| Formula | Symmetry | Theory | a [Å] | Cell parameter along the c axis [Å] | Calculated density [g cm⁻³] | Average nearest-neighbor distance [Å] | Smallest interatomic separation [Å] |
|---|---|---|---|---|---|---|---|
| Hf2P2S | P-3m1 | DFT-PBE | 3.913 | 7.245 | 7.795 | 2.598 | 2.539 |